A Ga atom (bonded to 5 O; 3.50 Å from the defect) at an O vacancy (charge 0; the missing O was bonded to 2 Ga and 1 Zn; nearest metals Ga at 1.4 Å, Zn at 1.7 Å, Ga at 1.8 Å, Zn at 3.3 Å and Ga at 3.5 Å) in amorphous Ga-Zn-O with Ga:Zn = 2:1 was studied in r2SCAN (remark: not checked against measurements; a learned potential made the glass; with the core hole its sign may differ), where its ΔE$_B$(Ga 1s, initial state) with respect to the pristine-film Ga average equals -0.10 eV and its initial-state Ga 1s core-level shift (CLS) from the same atom's binding energy in the pristine structure equals -0.07 eV.